DFT results

formula & space group & theory & lattice thermal conductivity along a at 300 K by the Boltzmann equation in r2SCAN [W/(m K)] & lattice thermal conductivity along b at 300 K by the Boltzmann equation in r2SCAN [W/(m K)] & lattice thermal conductivity along c at 300 K by the Boltzmann equation in r2SCAN [W/(m K)] & free path beyond which half of the heat is carried at 300 K by the Boltzmann equation in r2SCAN [nm] & mean lattice thermal conductivity with one isotope of each element at 300 K by the Boltzmann equation in r2SCAN [W/(m K)] & share of the heat-carrying phonons' scattering that is by four-phonon collisions at 300 K by the Boltzmann equation in r2SCAN [%] \\
\hline
O6 Sr1 Te1 Zr1 & P312 & r2SCAN & 6.03 & 6.03 & 3.41 & 24.4 & 5.21 & 5.7 \\